r²SCAN+rVV10 with HSE06 band edges gives interstitial iron (Fe_i) in sphalerite ZnTe a transition level above valence band (+2/+1) of 0.16 eV, a transition level below conduction band (+2/+1) of 2.16 eV, a transition level above valence band (+1/0) of 1.70 eV, a transition level below conduction band (+1/0) of 0.62 eV, a transition level above valence band (0/-1) of 2.06 eV and a transition level below conduction band (0/-1) of 0.26 eV. r²SCAN with HSE06 band edges predicts that Au on Al's site in wurtzite AlN (P63mc) has a transition level above valence band (+2/+1) of 0.32 eV, a transition level below conduction band (+2/+1) of 5.28 eV, a transition level above valence band (+1/0) of 1.44 eV, a transition level below conduction band (+1/0) of 4.16 eV, a transition level above valence band (0/-1) of 2.22 eV and a transition level below conduction band (0/-1) of 3.38 eV. r²SCAN with HSE06 band edges predicts that N on O's site in delafossite CuGaO2 (R-3m) has a transition level above valence band (0/-1) of 0.19 eV and a transition level below conduction band (0/-1) of 2.26 eV. r²SCAN with HSE06 band edges gives Mn on Ta's site in M'-LuTaO4 (P2/c) (remark: further charges may be stable) a transition level above valence band (-2/-3) of 4.21 eV and a transition level below conduction band (-2/-3) of 1.55 eV. r²SCAN with HSE06 band edges gives nitrogen-site carbon (C_N) in orthorhombic YSi3N5 (P212121, No. 19) (position 4a, x/a = 0.23, y/b = 0.15, z/c = 0.98) a transition level above valence band (+1/0) of 0.72 eV, a transition level below conduction band (+1/0) of 4.43 eV, a transition level above valence band (0/-1) of 1.75 eV and a transition level below conduction band (0/-1) of 3.39 eV. HSE gives rubidium-site barium (Ba_Rb) in triclinic Rb2In2Te6O16 (P-1, No. 2) a transition level above valence band (+1/-1) of 3.29 eV and a transition level below conduction band (+1/-1) of 1.02 eV. HSE gives a vacancy on the germanium sublattice adjacent to germanium-site tin (V_Ge–Sn_Ge) in zinc-blende Si0.5Ge0.5 (ordered arrangement of the alloy atoms) (remark: Sn_Ge–v_Ge(0) can rearrange into a lower defect; Sn_Ge–v_Ge(-1) can rearrange into a lower defect) a transition level above valence band (0/-1) of 0.50 eV and a transition level below conduction band (0/-1) of 0.59 eV. HSE predicts that silicon-site titanium (Ti_Si) in HP2-SiS2 (4e site (0.37, 0.13, 0.0)) (remark: further charges may be stable) has a transition level above valence band (0/-1) of 2.68 eV and a transition level below conduction band (0/-1) of 1.18 eV.